formula, symmetry, case, functional, result, observed
Re4PrSi2, Cmmm, -, PBEsol, V/N 16.8 Å^3/atom, -
Sc7Si2Te2, Imm2, -, PBEsol, fully quasi-harmonic average linear thermal expansivity at 300 K using the PBEsol functional 12.2 ppm/K; proportion of the positive thermal expansion contribution cancelled by negative-Grüneisen phonons at 300 K in PBEsol 0.00 %, -
Zn5Te4Se, P3m1, -, HSE06, computed VBM–CBM gap 1.51 eV, -
BiNbTi2, P4_2/mmc, (001)-oriented surface, r2SCAN, E_vac − EF 3.66 eV, -
GaLaTe2, P2_1/m, -, DD-r2SCANH with spin-orbit coupling, computed VBM–CBM gap 1.50 eV, -
Ni3Sn-type AlLa3, P6_3/mmc, -, r2SCAN, shear modulus μ 21 GPa; Young's modulus of elasticity 52 GPa, -
Al2S3, I4_1md, -, HSE06, "ω_max(Γ) in HSE06 without LO-TO splitting 544 cm-1; HSE06-calculated scattering efficiency S of the strongest Raman band in the 150–450 cm⁻¹ region 487.1 10⁻⁹ per cm and steradian; HSE06 Raman efficiency summed over all non-longitudinal modes between 150 and 450 cm⁻¹ 592.7 10⁻⁹ per cm and steradian; HSE06 peak area of the strongest Raman mode in the 150–450 cm⁻¹ region, normalized to the area of the entire spectrum 70 %; HSE06 frequency of the most intense Raman mode in the 150–450 cm⁻¹ range 317 cm-1", -
Zr2Ba3O7, I4/mmm, -, r2SCAN+rVV10, V/N 15.9 Å^3/atom, -
ZnTbTlTe3, Cmcm, -, "r2SCAN, on the structure from r2SCANh, of the electrons alone, at long wavelengths", refractive index n (r2SCAN) 2.914; r2SCAN birefringence 0.236, -
La3Sb2O, Pnma, -, r2SCAN+rVV10, bulk modulus K 60 GPa, -
TaSc2B6, P6/mmm, -, r2SCAN, ΔEf -0.96 eV per atom, -
defect chalcopyrite In2ZnTe4, -, -, r2SCAN, D_calc 5.56 g/cm³; formation energy ΔEcp relative to the most competing phases -15 meV/atom; cohesive energy 2.69 eV per atom, density 5.83 g/cm³ (defect chalcopyrite)